DFT results

Compound  Space group  Method  E_f [eV/atom]  measured
scandium manganese antimonide Sc6MnSb2  P-62m  r2SCAN  -0.65  -
yttrium nickel tin germanide Y4Ni2SnGe4  C2/m  r2SCAN  -0.84  -
lead indium gallium fluoride PbInGaF6  P312  r2SCAN  -2.49  -
neodymium platinum germanide NdPt2Ge2  P4/nmm  r2SCAN  -1.00  -
ordered SrMg0.5Zn0.5Au  Ibam  r2SCAN  -0.60  -
Zr-Rh-Zn compound Zr5RhZn4  P4/mmm  r2SCAN  -0.41  -
Ni-Au-Sn compound NiAu2Sn2  I41/amd  r2SCAN  -0.05  -
BaCrO3  C2221  r2SCAN+U  -2.60  -
SrEuNb4O12  Amm2  r2SCAN  -3.06  -
HNbSTe  R3m  r2SCAN+rVV10  -0.77  -
Sc-W-Ru compound ScWRu2  P4/mmm  r2SCAN  -0.28  -
hafnium vanadium gallium nitride HfV3Ga2N2  P3m1  r2SCAN  -0.90  -
C15H20ClNO3  P-1  r2SCAN+rVV10  -0.23  -
C11H9AuCl3N  P-1  r2SCAN+rVV10  -0.10  -
Pt-Ag-Au compound PtAgAu2  P4/mmm  r2SCAN  -0.01  -
lithium neptunium hafnium sulfide LiNpHfS4  Imma  r2SCAN  -1.88  -
Cl8CsH2Ru  C2/m  r2SCAN+rVV10  -0.98  -
Ti6AgSb2  P-62m  r2SCAN  -0.28  -
M'-EuO4Ta  -  r2SCAN  -3.25  -
Ba-Rh-Ag compound Ba8Rh3Ag  R-3m  r2SCAN+rVV10  -0.17  -
CaSnO3  I4/mcm  r2SCAN  -2.43  -
Cl8O2Se2Sn  C2/c  r2SCAN+rVV10  -0.86  -
Ta-Ni-Cu compound Ta4Ni9Cu3  Pmm2  r2SCAN  -0.24  -
Cu2HLi3O14P4  P-1  r2SCAN+U  -2.17  -
ordered Rb1.5Na0.5AgSb  Pm  r2SCAN+rVV10  -0.43  -
potassium yttrium plutonium oxide K2YPuO4  P2/m  r2SCAN  -2.86  -
Ca-Rh-Bi compound CaRhBi2  P4/nmm  r2SCAN+rVV10  -0.56  -
SrAuScSe3  P21/m  r2SCAN  -1.58  -
titanium antimonide Ti3Sb  Pm-3n  r2SCAN  -0.44  -
Pd15InBi4  P4/mmm  r2SCAN  -0.28  -
GeMnO  P1  r2SCAN  -0.98  -
LiFeO2  Pna21  r2SCAN+U  -1.94  LiFeO2 (cubic, Fm-3m): formation enthalpy -769 kJ/mol, or -1.993 eV/atom (298 K)